Calculated properties

[HSE06 hybrid DFT] Mn2Co3NiAu2N (Fmm2), (001)-plane biaxial strain: -2.25%, cell clamped out of plane: magnetic moment = 1.57 μB/atom
[r2SCAN meta-GGA] CsLiTlBi (R3m): hole mass (harmonic mean over directions) = 0.386 m_e
[DFT-LDA] SnMgSe2 (Pmc2_1): calculated band gap = 1.74 eV
[DFT-LDA] Cr2SbTe6 (P-31m): density of states within about 0.2 eV of the Fermi level = 0.521 states/eV per atom, spin polarisation near the Fermi level = -7.28 %, largest spin moment on one atom = 2.290 μB
[DFT (PBEsol)] W2Co8NiGa (P3m1): density = 11.84 g/cm³, mean distance to the nearest neighbour = 2.371 Å, lattice constant a = 4.603 Å, lattice constant c = 7.396 Å, mean distance from the W site to its 16 nearest neighbours = 2.726 Å
[PET-OMat-S (machine-learned potential)] Re3Cr2 (P4/mmm): lowest optical phonon at the zone centre (negative if imaginary) = -106.4 cm⁻¹
[HSE06 hybrid DFT] CaNiSi2 (P6_3/mmc): density of states within about 0.2 eV of the Fermi level = 0.246 states/eV per atom, shear modulus (Hill average) = 48.48 GPa, Young's modulus (Hill average) = 122.7 GPa, energy relative to the Cmcm structure = 3.76 meV/atom, Poisson's ratio (Hill average) = 0.265, longitudinal speed of sound in a polycrystal = 6.396 km/s
[DFT-LDA] MnFeCo3Ni3 (P4mm): density of states within about 0.2 eV of the Fermi level = 1.418 states/eV per atom, spin polarisation near the Fermi level = 17.05 %, largest spin moment on one atom = 2.546 μB
[HSE06 hybrid DFT] Fe4CoSe8 (C2/m): density of states within about 0.4 eV of the Fermi level = 0.271 states/eV per atom, spin polarisation near the Fermi level = 96.01 %, largest spin moment on one atom = 3.490 μB
[GAM] W8Pt (I4/mmm): density of states within about 0.2 eV of the Fermi level = 0.753 states/eV per atom
[r2SCAN meta-GGA] Fe3In2B2 (Cmmm), spins ferromagnetic: magnetic moment = 0.78 μB/atom
[r2SCAN meta-GGA] YSeH (P-6m2): calculated band gap = 2.07 eV
[rev-vdW-DF2] Mn2ClI5 (Amm2): magnetic moment = 1.00 μB/atom
[PET-OMat-S (machine-learned potential)] FePtPd14 (Amm2): shear modulus (Hill average) = 43.89 GPa, Young's modulus (Hill average) = 119.9 GPa, Poisson's ratio (Hill average) = 0.366, longitudinal speed of sound in a polycrystal = 4.171 km/s, transverse speed of sound in a polycrystal = 1.919 km/s, elastic Debye temperature = 260.1 K
[rev-vdW-DF2] Sn2TiSe5S (Cm): formation energy = -0.60 eV/atom
[OFR2] MgIrRuMnC (Pmmm) (remark: not the ground state): density of states within about 0.2 eV of the Fermi level = 0.572 states/eV per atom, spin polarisation near the Fermi level = 22.22 %, largest spin moment on one atom = 3.084 μB